{"formula": "LaMnCoP2 (lanthanum manganese cobalt phosphide)", "sg": "I-4m2", "xc": "HSE", "lowest optical phonon at the zone centre (negative if imaginary) [cm⁻¹]": 131.7}
{"formula": "CsMg2Cd2As3 (cesium magnesium cadmium arsenide)", "sg": "P4mm", "xc": "PET-OMat-S (machine-learned potential)", "lowest optical phonon at the zone centre (negative if imaginary) [cm⁻¹]": 34.41, "mean lattice thermal conductivity at 300 K [W/(m K)]": 0.985, "lattice thermal conductivity across the c axis at 300 K [W/(m K)]": 1.342, "lattice thermal conductivity along the c axis at 300 K [W/(m K)]": 0.270, "mean lattice thermal conductivity at 300 K with a single isotope of each element [W/(m K)]": 1.002}
{"formula": "Ag3SO4F", "sg": "P-43m", "case": "-2% [110] uniaxial strain", "xc": "HSE", "lowest optical phonon at the zone centre (negative if imaginary) [cm⁻¹]": 40.69}
{"formula": "AlGa4As3Sb2", "sg": "R3m", "case": "under biaxial strain of +2.4% in the (10-10) plane, other dimensions fixed", "xc": "PET-OMAD-S+D3(BJ) (machine-learned potential)", "lowest optical phonon at the zone centre (negative if imaginary) [cm⁻¹]": 35.75}
{"formula": "LiVTe2 (lithium vanadium telluride)", "sg": "P6_3/mmc", "case": "(0001) in-plane biaxial strain of +1%", "xc": "HSE", "lowest optical phonon at the zone centre (negative if imaginary) [cm⁻¹]": 36.37}
{"formula": "Zn4SeS2Te", "sg": "I-4", "case": "(100) in-plane biaxial strain of -2%", "xc": "r²SCAN", "lowest optical phonon at the zone centre (negative if imaginary) [cm⁻¹]": 73.03, "mean electronic relative permittivity": 6.358, "long-wavelength refractive index (mean over directions)": 2.522}
{"formula": "CaPd2Pt2Ag", "sg": "Imm2", "xc": "r²SCAN", "lowest optical phonon at the zone centre (negative if imaginary) [cm⁻¹]": 61.58}
{"formula": "BiSCl", "sg": "P3m1", "xc": "rev-vdW-DF2", "lowest optical phonon at the zone centre (negative if imaginary) [cm⁻¹]": 100.8, "mean lattice thermal conductivity at 300 K [W/(m K)]": 3.007, "lattice thermal conductivity across the c axis at 300 K [W/(m K)]": 3.994, "lattice thermal conductivity along the c axis at 300 K [W/(m K)]": 1.034, "mean lattice thermal conductivity at 300 K with a single isotope of each element [W/(m K)]": 3.016}
{"formula": "HfZrNi4B4 (hafnium zirconium nickel boride)", "sg": "Cmmm", "case": "+1.2% shear, axes [001] and [010]", "xc": "r²SCAN", "lowest optical phonon at the zone centre (negative if imaginary) [cm⁻¹]": 146.0}
{"formula": "FeBaTeO6", "sg": "P312", "xc": "GGA-PBEsol", "remark": "doubtful", "lowest optical phonon at the zone centre (negative if imaginary) [cm⁻¹]": 90.78}
{"formula": "NS2O", "sg": "P-1", "case": "pressurized to 4 GPa", "xc": "r2SCAN+D3(BJ)", "lowest optical phonon at the zone centre (negative if imaginary) [cm⁻¹]": 40.41}
{"formula": "InSnSb (indium tin antimonide)", "sg": "F-43m", "xc": "PBEsol+D3(BJ)", "lowest optical phonon at the zone centre (negative if imaginary) [cm⁻¹]": 76.93}
{"formula": "hexagonal BN", "case": "+3% shear, axes [1-100] and [0001]", "xc": "vdW-DF3-opt2", "lowest optical phonon at the zone centre (negative if imaginary) [cm⁻¹]": 50.65}
{"formula": "NbMo2Si6 (niobium molybdenum silicide)", "sg": "C222", "xc": "SevenNet-0 (machine-learned potential)", "lowest optical phonon at the zone centre (negative if imaginary) [cm⁻¹]": 93.58}
{"formula": "BiTaSe4 (bismuth tantalum selenide)", "sg": "I4_1/a", "xc": "r2SCAN+D3(BJ)-ATM", "lowest optical phonon at the zone centre (negative if imaginary) [cm⁻¹]": -25.72}
{"formula": "Ag-Ni-Sn compound AgNi4Sn", "sg": "F-43m", "xc": "GGA-PBEsol", "lowest optical phonon at the zone centre (negative if imaginary) [cm⁻¹]": 76.65}